## TiNiGe half-Heusler
PBEsol results
harmonic average of the effective mass of holes over crystal directions: 0.896 mₑ
VRH shear modulus G: 90.43 GPa
polycrystalline Young's modulus (Hill): 228.3 GPa
elastic stiffness coefficient c11: 263.9 GPa
elastic stiffness coefficient c12: 108.3 GPa

## Y₂ScInN₄ in No. 160
PBEsol results
ΔE_f: -1.36 eV/atom

## In3GaTe2Se2 in P3m1, -0.5% uniaxial strain along [1-100]
LDA results
remark: doubtful: the gap is so narrow that the bands may be crossed or inverted
computed direct band gap: 0.077 eV

## Ba₃ZrTi₂O₉ in No. 25
PBEsol results
volume per atom: 13.4 Å³/atom

## Al₈Te₂Se₃S₃ in No. 8, ε_biax = -1.5% in the (100) plane
LDA results
computed direct band gap: 1.041 eV

## InNbO₄ (indium orthoniobate) in No. 52, using the BiNbO₄ cell parameters
PBE results
average distance from each atom to its closest neighbor: 1.941 Å
average nearest-neighbor distance at the 4-coordinate In site: 2.129 Å

## ScYGaN₃ in No. 156, using the ScInGaN₃ cell parameters
GW (G0W0 from PBE) results
computed bandgap energy: 1.49 eV

## Li₂TaNbO₆ in No. 148, -2% [11̄00] uniaxial strain
PW91 results
computed direct band gap: 2.870 eV

## GeSi₅ in No. 164
LDA results
computed bandgap energy: 0.30 eV

## W₃VS₅Se₃ in No. 156
optB88-vdW results
net magnetic moment μ: 0.07 μB per atom

## SnSi₄Ge₅ in No. 119
PET-OMat-S (machine-learned potential) results
volume per atom: 23.4 Å³/atom

## PdNiTe₄ in No. 10, ε_biax = +1.5% in the (001) plane
PBE+D3(BJ) results
longest Pd–X distance (X = first-shell neighbor): 2.705 Å
out-of-plane strain normal to (001): -1.227 %

## Ni2AuAlSb2 in R3m, -3.6% biaxial strain in the (0001) plane
r2SCAN+rVV10 results
DOS near E_F (about ±0.2 eV): 0.344 states/eV per atom

## Cu₄Mn₄PAs₃ in No. 38
MACE-MPA-0 (machine-learned potential) results
remark: not the ground state
bulk modulus B_0: 63 GPa

## Pb5Se2Te3 in C2/m, +1% biaxial strain in the (001) plane, other dimensions held
PBEsol results
average distance from each atom to its closest neighbor: 3.107 Å
min. Te–1NN distance: 3.173 Å
longest Te–X distance (X = first-shell neighbor): 3.284 Å

## manganese metatitanate-II, pressurized to 4 GPa
r²SCAN results
relative volume variation: -2.119 %

## cubic Li3Bi in Fm-3m
PBEsol results
volume per atom: 18.3 Å³/atom

## Ga3Al2Sb5 in R3m
HSE06 results
computed direct band gap: 1.117 eV
experiment: Al0.4Ga0.6Sb (alloy, F-43m): band gap = 1.16 eV (300 K, cast ingot, p-type 8.6e17 to 2.8e18 cm-3, optical)

## ZrTa₂ in No. 139
PBEsol results
a-axis lattice constant: 3.348 Å
lattice parameter c: 10.25 Å
density: 13.10 g/cm^3
average distance from each atom to its closest neighbor: 2.845 Å

## Mn (elemental manganese) in No. 229
PBE results
remark: not the ground state
bulk modulus B_0: 242 GPa
experiment: Mn (I-43m): bulk modulus = 119 GPa (298 K)

## RbFeMo2O8 in P-3m1, +3% uniaxial strain along [1-100]
PBE+U results
net magnetic moment μ: 0.42 μB per atom

## Nb2ZrMoO8 in Pmm2, -3% uniaxial strain along [010]
r2SCAN+rVV10 results
DOS near E_F (about ±0.4 eV): 0.817 states/eV per atom

## CoRuAl₂ in No. 123, +1.5% [001] uniaxial strain
WC results
DOS near E_F (about ±0.2 eV): 0.538 states/eV per atom
average Fermi velocity: 4.030 10⁵ m/s

## IrAgCuIn in No. 47, ε_biax = -2.25% in the (001) plane
PBEsol results
remark: doubtful
mean in-plane stress σ_∥ (positive = tensile): -6.642 GPa